First-principles data

Compound, Case, Functional, Remark, ¹⁷O quadrupole coupling C_Q (eQV_zz/h) [MHz]
amorphous InGaZnO4 of low density (5.53 g/cm³), "O atom (bonded to 1 Ga and 2 Zn at 1.81 to 1.93 Å), defect-free, quenched sample 8", r2SCAN with semicore states, such values missed their lab check; a learned potential made the glass, 4.33